Calculated properties

1. clean Cu(111) surface, reaction [C5H9O2]* + Ru(tmm)(CO)3 → [C5H9O2]Ru(tmm)(CO)2* + CO (Ru(tmm)(CO)3 = tricarbonyl(trimethylenemethane)ruthenium) at a full inhibitor layer of pivalic acid (bound by tBuCOOH → C5H9O2* + ½ H2; 3.4 per nm²), 10 Pa gas pressure, 1.48 nm² cell: transition-state theory on optB88-vdW//r2SCAN+rVV10 (remark: not checked against measurements; a higher saddle may lie on the way; an unconfirmed saddle; with estimated vibrations) log10 of the net rate per site in s⁻¹, ignoring competing reactions (150 °C) -28.2, log10 of the net rate per site in s⁻¹, ignoring competing reactions (250 °C) -23.0, log10 of the net rate per site in s⁻¹, ignoring competing reactions (350 °C) -19.5
2. a-MoO3 surface (4.1 OH nm⁻²) representing the native oxide of molybdenum, reaction O-H* + MoCl5 → O-MoCl4* + HCl at a full inhibitor layer of (dimethylamino)trimethylsilane (bound by SiMe3(NMe2) + H* → SiC3H9* + C2H7N; 2.7 per nm²), less one molecule per cell,, 10 Pa gas pressure, 1.46 nm² cell: transition-state theory on r2SCAN+rVV10 (remark: not checked against measurements; from a constrained structure, not a true saddle; one patch of a glass that a learned potential made; the products lie above the transition state; with estimated vibrations) log10 of the net rate per site in s⁻¹, ignoring competing reactions (250 °C) 2.5, log10 of the net rate per site in s⁻¹, ignoring competing reactions (400 °C) 2.4, log10 of the net rate per site in s⁻¹, ignoring competing reactions (550 °C) 2.1
3. hydroxylated monoclinic ZrO2 (-111) surface with a bridging OH density of 4.5 nm⁻², reaction O-[C3H9Si]* + MoO2Cl2 → O-MoO2Cl* + [C3H9Si]Cl at a full inhibitor layer of (dimethylamino)trimethylsilane (bound by SiMe3(NMe2) + H* → SiC3H9* + C2H7N; 3.0 per nm²), 10 Pa gas pressure, 1.33 nm² cell: transition-state theory on r2SCAN+rVV10 (remark: not checked against measurements; from a constrained structure, not a true saddle; the top may be a constrained point on the way into the layer; with estimated vibrations) log10 of the net rate per site in s⁻¹, ignoring competing reactions (250 °C) -8.7, log10 of the net rate per site in s⁻¹, ignoring competing reactions (400 °C) -7.2, log10 of the net rate per site in s⁻¹, ignoring competing reactions (550 °C) -6.3
4. β-Si3N4(0001) with 6.0 OH and 6.0 NH per nm², carrying the product of O-H* + Ru(PhEt)(Et-chd) → O-Ru(PhEt)(Et-chd·H)*, reaction Ru(PhEt)(Et-chd·H)* + H2 → RuH(PhEt)* + Et-chd·H2, 1.50 nm² cell, gas at 10 Pa: transition-state theory on ωB97M-V//r2SCAN+rVV10 (remark: not checked against measurements; a lower path may exist; the slab has a lower form) log10 of the net rate per site in s⁻¹, ignoring competing reactions (150 °C) -7.7, log10 of the net rate per site in s⁻¹, ignoring competing reactions (250 °C) -5.6, log10 of the net rate per site in s⁻¹, ignoring competing reactions (350 °C) -4.3, log10 of the net rate per site in s⁻¹, ignoring competing reactions (450 °C) -3.3
5. a-HfO2 (6.7 OH/nm²) bearing O-MoO2Br* from O-H* + MoO2Br2 → O-MoO2Br* + HBr, reaction MoO2Br* + H2 → MoHO2* + HBr, 10 Pa gas pressure, 1.19 nm² cell: transition-state theory on HSE06-D3(BJ)//r2SCAN+rVV10 (remark: not checked against measurements; one patch of a glass that a learned potential made) log10 of the net rate per site in s⁻¹, ignoring competing reactions (150 °C) -11.3, log10 of the net rate per site in s⁻¹, ignoring competing reactions (250 °C) -8.6, log10 of the net rate per site in s⁻¹, ignoring competing reactions (350 °C) -6.8, log10 of the net rate per site in s⁻¹, ignoring competing reactions (450 °C) -5.6
6. wurtzite CoO(0001) with 5.7 bridging OH per nm² (a model of cobalt's native oxide), carrying the product of Ru(dmbd)(CO)3 → Ru(dmbd)(CO)2* + CO, reaction Ru(dmbd)(CO)2* + H2 → Ru(dmbd)(CO)2(H2) (which leaves the surface), 10 Pa gas pressure, 1.40 nm² cell: transition-state theory on HSE06-D3(BJ)//r2SCAN+rVV10 (remark: not checked against measurements; other bonds change too) log10 of the net rate per site in s⁻¹, ignoring competing reactions (150 °C) -10.2, log10 of the net rate per site in s⁻¹, ignoring competing reactions (250 °C) -7.6, log10 of the net rate per site in s⁻¹, ignoring competing reactions (350 °C) -5.8, log10 of the net rate per site in s⁻¹, ignoring competing reactions (450 °C) -4.5
7. clean W(110) surface, reaction Mo(cht)(CO)3 → C10H7MoO3* + H* (by C-H scission; Mo(cht)(CO)3 = tricarbonyl(cycloheptatriene)molybdenum) at a full inhibitor layer of butanethiol (bound by BuSH → C4H9S* + ½ H2; 6.1 per nm²), 10 Pa gas pressure, 1.48 nm² cell: transition-state theory on r2SCAN+rVV10 (remark: not checked against measurements; from a constrained structure, not a true saddle; its electronic state is in doubt; the final products' energy is unknown; the inhibitors move aside, over an unknown barrier; with estimated vibrations) log10 of the net rate per site in s⁻¹, ignoring competing reactions (150 °C) -81.3, log10 of the net rate per site in s⁻¹, ignoring competing reactions (250 °C) -66.7, log10 of the net rate per site in s⁻¹, ignoring competing reactions (350 °C) -56.7
8. dimerized Si(100)-(2×1) slab bearing one NH2 per dimer along one side of the row and one H per dimer along the other, reaction Ru(tmm)(CO)3 → Ru(tmm)(CO)2* + CO (Ru(tmm)(CO)3 = tricarbonyl(trimethylenemethane)ruthenium) at a full inhibitor layer of butanethiol (bound by BuSH + NH2* → C4H9S* + NH3; 3.4 per nm²), 10 Pa gas pressure, 1.18 nm² cell: transition-state theory on rev-vdW-DF2//r2SCAN+rVV10 (remark: not checked against measurements; a higher saddle may lie on the way; with estimated vibrations) log10 of the net rate per site in s⁻¹, ignoring competing reactions (150 °C) -24.6, log10 of the net rate per site in s⁻¹, ignoring competing reactions (250 °C) -19.9, log10 of the net rate per site in s⁻¹, ignoring competing reactions (350 °C) -16.7
9. TiN (100), bare, reaction Rh(acac)3 → Rh(acac)2* + acac* (Rh(acac)3 = tris(acetylacetonato)rhodium), 10 Pa gas pressure, 1.78 nm² cell: transition-state theory on rev-vdW-DF2//r2SCAN+rVV10 (remark: this method missed its lab check on sticking probabilities; a higher saddle may lie on the way; crowded by its periodic images; the adsorbed molecule has a nearly broken bond; the product can fall back, so it assumes a further step that takes 1 s) log10 of the net rate per site in s⁻¹, ignoring competing reactions (150 °C) -5.3, log10 of the net rate per site in s⁻¹, ignoring competing reactions (250 °C) -4.2, log10 of the net rate per site in s⁻¹, ignoring competing reactions (350 °C) -3.4, log10 of the net rate per site in s⁻¹, ignoring competing reactions (450 °C) -2.9
10. bare NiSi(010), in the setting Pnma, whose b is the shortest axis, reaction MoCl5 → MoCl4* + Cl* at a full inhibitor layer of butanethiol (bound by BuSH → C4H9S* + H*; 4.4 per nm²), 1.13 nm² cell, gas at 10 Pa: transition-state theory on r2SCAN+rVV10 (remark: not checked against measurements; each molecule is taken to wait as the bound ion; other bonds change too; the adsorbed precursor is ionized, so this holds only at about one per cell; the product can fall back, so it assumes a further step that takes 1 s; the slab has a lower form; with estimated vibrations) log10 of the net rate per site in s⁻¹, ignoring competing reactions (250 °C) -8.2, log10 of the net rate per site in s⁻¹, ignoring competing reactions (400 °C) -7.9, log10 of the net rate per site in s⁻¹, ignoring competing reactions (550 °C) -8.9
11. amorphous SiO2 with 4.1 OH per nm², reaction [C4H12NSi]* + Mo(PhEt)2 → [C4H12NSi]Mo(PhEt)* + PhEt (Mo(PhEt)2 = bis(ethylbenzene)molybdenum) at a full inhibitor layer of bis(dimethylamino)dimethylsilane (bound by SiMe2(NMe2)2 + H* → SiC4H12N* + C2H7N; 2.1 per nm²), 1.45 nm² cell, gas at 10 Pa: transition-state theory on rev-vdW-DF2//r2SCAN+rVV10 (remark: not checked against measurements; from a constrained structure, not a true saddle; one patch of a glass that a learned potential made; the slab has a lower form; with estimated vibrations) log10 of the net rate per site in s⁻¹, ignoring competing reactions (250 °C) -16.1
12. amorphous WO3 with 4.1 OH/nm² (native-oxide model for W) after O-H* + MoOF4 → O-MoOF3* + HF, reaction MoOF3* + H2 → MoHOF2* + HF, 10 Pa gas pressure, 1.46 nm² cell: transition-state theory on ωB97M-V//r2SCAN+rVV10 (remark: not checked against measurements; one patch of a glass that a learned potential made; the precursor's own reaction is doubtful) log10 of the net rate per site in s⁻¹, ignoring competing reactions (150 °C) -15.9, log10 of the net rate per site in s⁻¹, ignoring competing reactions (250 °C) -12.4, log10 of the net rate per site in s⁻¹, ignoring competing reactions (350 °C) -9.9, log10 of the net rate per site in s⁻¹, ignoring competing reactions (450 °C) -8.2
13. clean Pt(111) surface, reaction Ru(tmm)(CO)3 → C7H5O3Ru* + H* (by C-H scission; Ru(tmm)(CO)3 = tricarbonyl(trimethylenemethane)ruthenium) at a full inhibitor layer of butanal (bound by butanal → C4H7O* + ½ H2; 5.4 per nm²), 10 Pa gas pressure, 1.67 nm² cell: transition-state theory on optB88-vdW//r2SCAN+rVV10 (remark: not checked against measurements; a higher saddle may lie on the way; an unconfirmed saddle; assumes that the H is carried off; the inhibitors move aside, over an unknown barrier; the reference layer relaxed to a lower form; with estimated vibrations) log10 of the net rate per site in s⁻¹, ignoring competing reactions (150 °C) -37.1, log10 of the net rate per site in s⁻¹, ignoring competing reactions (250 °C) -30.4, log10 of the net rate per site in s⁻¹, ignoring competing reactions (350 °C) -25.8
14. clean Ru(0001) surface, reaction [C2H3O2]* + HfCp2Me2 → Me* + [C2H3O2]Hf(C5H5)2Me* (HfCp2Me2 = bis(cyclopentadienyl)dimethylhafnium) at a full inhibitor layer of acetic acid (bound by AcOH → C2H3O2* + ½ H2; 7.6 per nm²), less one molecule per cell,, 10 Pa gas pressure, 1.57 nm² cell: transition-state theory on optB88-vdW//r2SCAN+rVV10 (remark: not checked against measurements; a product has no bond to the surface, and might desorb; an unconfirmed saddle; with estimated vibrations) log10 of the net rate per site in s⁻¹, ignoring competing reactions (150 °C) -18.7, log10 of the net rate per site in s⁻¹, ignoring competing reactions (250 °C) -15.8, log10 of the net rate per site in s⁻¹, ignoring competing reactions (350 °C) -13.8
15. bare Co(0001), reaction MoCl5 → MoCl5* (between the inhibitors) at a full inhibitor layer of butanal (bound by butanal → C4H7O* + ½ H2; 6.1 per nm²), less one molecule per cell,, 1.47 nm² cell, gas at 10 Pa: transition-state theory on optB88-vdW//r2SCAN+rVV10 (remark: not checked against measurements; from a constrained structure, not a true saddle; the adsorbed precursor is ionized, so this holds only at about one per cell; the inhibitors move aside, over an unknown barrier; the product can fall back, so it assumes a further step that takes 1 s; the reference layer relaxed to a lower form; the top may be a constrained point on the way into the layer; with estimated vibrations) log10 of the net rate per site in s⁻¹, ignoring competing reactions (250 °C) -3.3, log10 of the net rate per site in s⁻¹, ignoring competing reactions (400 °C) -5.7, log10 of the net rate per site in s⁻¹, ignoring competing reactions (550 °C) -7.2
16. amorphous Al2O3 with 7.2 OH per nm², reaction C8H11O2Si* + H* → C6H6 + C2H6O2Si* at a full inhibitor layer of trimethoxy(phenyl)silane (bound by SiPh(OMe)3 + H* → SiC8H11O2* + CH4O; 1.8 per nm²), 1.11 nm² cell: transition-state theory on ωB97M-V//r2SCAN+rVV10 (remark: r2SCAN+rVV10 missed its lab check on layers' densities and losses; one patch of a glass that a learned potential made; the slab has a lower form; with estimated vibrations) log10 of the net rate per site in s⁻¹, ignoring competing reactions (150 °C) -4.4, log10 of the net rate per site in s⁻¹, ignoring competing reactions (250 °C) -1.2, log10 of the net rate per site in s⁻¹, ignoring competing reactions (350 °C) 1.1, log10 of the net rate per site in s⁻¹, ignoring competing reactions (450 °C) 2.7
17. O-precovered Mo(110) (θ = 0.5 ML, threefold hollows, 2×1 structure), reaction Ru(EtCp)2 → C14H17Ru* + H* (by C-H scission, on the surface's metal atoms; Ru(EtCp)2 = bis(ethylcyclopentadienyl)ruthenium) at a full inhibitor layer of (dimethylamino)trimethylsilane (bound by SiMe3(NMe2) → SiC3H9* + C2H6N*; 1.1 per nm²), less one molecule per cell,, 10 Pa gas pressure, 1.82 nm² cell: transition-state theory on rev-vdW-DF2//r2SCAN+rVV10 (remark: not checked against measurements; assumes that the H is carried off; with estimated vibrations) log10 of the net rate per site in s⁻¹, ignoring competing reactions (150 °C) 1.5, log10 of the net rate per site in s⁻¹, ignoring competing reactions (250 °C) 1.0, log10 of the net rate per site in s⁻¹, ignoring competing reactions (350 °C) 0.7
18. amorphous Ta2O5 with 4.7 OH per nm², carrying the product of O-H* + Ru(cymene)(chd) → O-Ru(cymene)(chd·H)*, reaction Ru(cymene)(chd·H)* + H2 → RuH(cymene)* + chd·H2, 1.27 nm² cell, gas at 10 Pa: transition-state theory on HSE06-D3(BJ)//r2SCAN+rVV10 (remark: not checked against measurements; a higher saddle may lie on the way; a lower path may exist; one patch of a glass that a learned potential made; other bonds change too; the saddle may be that of another motion; the slab has a lower form) log10 of the net rate per site in s⁻¹, ignoring competing reactions (150 °C) -8.3, log10 of the net rate per site in s⁻¹, ignoring competing reactions (250 °C) -6.1, log10 of the net rate per site in s⁻¹, ignoring competing reactions (350 °C) -4.6, log10 of the net rate per site in s⁻¹, ignoring competing reactions (450 °C) -3.4
19. AlN(0001), with NH2 on three in four of the top Al atoms and NH3 on the rest, carrying the product of N-H* + Ru(cymene)(chd) → N-Ru(cymene)(chd·H)*, reaction Ru(cymene)(chd·H)* + H2 → RuH(cymene)* + chd·H2, 1.00 nm² cell, gas at 10 Pa: transition-state theory on r2SCAN+rVV10 (remark: not checked against measurements; a higher saddle may lie on the way; a lower path may exist; the polar slab has an unscreened field; the precursor's own reaction is doubtful; with estimated vibrations) log10 of the net rate per site in s⁻¹, ignoring competing reactions (150 °C) -8.0, log10 of the net rate per site in s⁻¹, ignoring competing reactions (250 °C) -5.5, log10 of the net rate per site in s⁻¹, ignoring competing reactions (350 °C) -3.8, log10 of the net rate per site in s⁻¹, ignoring competing reactions (450 °C) -2.6
20. bare Ir(111), reaction [C4H9S]* + HfCl4 → Cl* + [C4H9S]HfCl3 at a full inhibitor layer of butanethiol (bound by BuSH → C4H9S* + ½ H2; 5.7 per nm²), 1.59 nm² cell, gas at 10 Pa: transition-state theory on rev-vdW-DF2//r2SCAN+rVV10 (remark: not checked against measurements; from a constrained structure, not a true saddle; the top may be a constrained point on the way into the layer; with estimated vibrations) log10 of the net rate per site in s⁻¹, ignoring competing reactions (150 °C) -34.2, log10 of the net rate per site in s⁻¹, ignoring competing reactions (250 °C) -27.7, log10 of the net rate per site in s⁻¹, ignoring competing reactions (350 °C) -23.2
21. Ge(100)-(2×1) with two H per dimer, one on each dimer atom, reaction PH2(tBu) → PH(tBu)* + H* (PH2(tBu) = (tert-butyl)phosphine), 10 Pa gas pressure, 1.28 nm² cell: transition-state theory on rev-vdW-DF2//r2SCAN+rVV10 (remark: this method missed its lab check on sticking probabilities; the product can fall back, so it assumes a further step that takes 1 s) log10 of the net rate per site in s⁻¹, ignoring competing reactions (150 °C) -10.3, log10 of the net rate per site in s⁻¹, ignoring competing reactions (250 °C) -10.9, log10 of the net rate per site in s⁻¹, ignoring competing reactions (350 °C) -11.2, log10 of the net rate per site in s⁻¹, ignoring competing reactions (450 °C) -11.5
22. bare cubic-phase TaN(100) with a distortion, reaction Mo(PhEt)2 → C16H19Mo* + H* (by C-H scission, with the H going to the surface's N; Mo(PhEt)2 = bis(ethylbenzene)molybdenum), 10 Pa gas pressure, 1.54 nm² cell: transition-state theory on rev-vdW-DF2//r2SCAN+rVV10 (remark: this method missed its lab check on sticking probabilities; a higher saddle may lie on the way; a structure isn't fully relaxed; its electronic state is in doubt; the adsorbed molecule has a nearly broken bond; the ideal slab's distortion is peculiar to this cell; the product can fall back, so it assumes a further step that takes 1 s; with estimated vibrations) log10 of the net rate per site in s⁻¹, ignoring competing reactions (150 °C) -0.7, log10 of the net rate per site in s⁻¹, ignoring competing reactions (250 °C) -3.4, log10 of the net rate per site in s⁻¹, ignoring competing reactions (350 °C) -5.2, log10 of the net rate per site in s⁻¹, ignoring competing reactions (450 °C) -6.4